Compound, Space group, Method, Remark, net spin moment [μB/atom]
ErNi2B, "Pnma, orthorhombic", r2SCAN, 4f moments left out, 0.0
ScPt2In2, "Pmmn, orthorhombic", r2SCAN, -, 0.0
RbTiNbO5, Pnma, r2SCAN, -, 0.0
Ba3VO6, "Cmc2_1, orthorhombic", r2SCAN, the magnetic order is undecided, 0.1
Fe2Ni5, "C2/c, monoclinic", r2SCAN, -, 1.4
Zr2Fe, I4/mcm, PBEsol, -, 0.0
sodium gallate, "Pna2_1, orthorhombic", r2SCAN+rVV10, -, 0.0
Al31WO48, "R3, rhombohedral", r2SCAN, the magnetic order is undecided, 0.0
Tm2Ni2Pb, "Cmmm, orthorhombic", r2SCAN, 4f moments left out, 0.0
CaCuGe3, Cmmm, r2SCAN, -, 0.0
NaPt4S8, "R-3m, rhombohedral", r2SCAN+rVV10, the magnetic order is undecided, 0.0
Ag8Zn15Ga8SnS32, "I-4, tetragonal", r2SCANh, -, 0.0
trechmannite (AgAsS2), -, r2SCAN+rVV10, -, 0.0
Sr2MnNbO6, "I4/m, tetragonal", r2SCAN+U, -, 0.0
Zr5In2C3, "R-3m, rhombohedral", r2SCAN, -, 0.0
Sn2Nb2O7, "C2/m, monoclinic", r2SCANh, -, 0.0
Li6Er(BO3)3, "P2_1/c, monoclinic", r2SCAN, 4f moments left out, 0.0
Zr3FeN, "Cmcm, orthorhombic", r2SCAN, -, 0.0
TlAg15Ga16Se24S8, "P1, triclinic", r2SCANh, -, 0.0
ZrMoO5, "C2/c, monoclinic", r2SCAN, -, 0.0
Cu7In8SnTe16, "I-4, tetragonal", HSEsol, -, 0.0
Cu4Mo5O17, "P-1, triclinic", r2SCAN, -, 0.0
Zr2TaTe6, "C2/m, monoclinic", r2SCAN, -, 0.0
NaNi2S2, P-3m1, r2SCAN, the magnetic order is undecided, 0.0
Pu5AsS4, "I4/m, tetragonal", r2SCAN, -, 2.8
SrCu4Zn8, I4/mmm, r2SCAN, -, 0.0
NiAuIn, P63/mmc, r2SCAN, -, 0.0
CdZn3O4, "I-42m, tetragonal", HSE06, -, 0.0
Hf2NiAl8, "P4/mmm, tetragonal", r2SCAN, -, 0.0
Sc5SbTe4, R-3m, r2SCAN+rVV10, -, 0.0
U2Pt2Cd, P4/mbm, r2SCAN, -, 0.0
MgPd6Sb, "P4/mmm, tetragonal", r2SCAN, -, 0.0